Calculated properties

tetragonal AsFe2Ni (I-4, no. 82) by PET-OMat-S (machine-learned potential) → lowest q = 0 optical phonon frequency ν_opt (minus sign if imaginary) 55.29 cm^-1
tetragonal CoNi2V3 (P4/mmm, no. 123) by PET-OMat-S (machine-learned potential) → lowest q = 0 optical phonon frequency ν_opt (minus sign if imaginary) 106.7 cm^-1
tetragonal Ni2YZn4 (I4/mmm, no. 139) by PET-OMat-S (machine-learned potential) → lowest q = 0 optical phonon frequency ν_opt (minus sign if imaginary) 91.44 cm^-1
YNiCu (Pmma) by DFT-PBEsol → lowest q = 0 optical phonon frequency ν_opt (minus sign if imaginary) 83.21 cm^-1